First-principles data

Calculations on HfTi3O8 (Immm) (+1% uniaxial strain along [010]) with DFT-PBE yield a distance from Hf to its farthest first-shell neighbor of 2.102 Å and an avg. transverse strain ε$_{T}$ of -0.103 %.